Calculated properties

| Crystal | Space group | Theory | Theoretical widest gap near the Fermi level [eV] | Theoretical gap between filled and empty levels [eV] |
|---|---|---|---|---|
| CsLaTe2 | R-3m | DD-r²SCANH | 2.970 | 2.970 |